- rhombohedral Fe3TeO6 (R3, no. 146): SevenNet-0 (machine-learned potential) cell volume per atom 11.6 Å^3/atom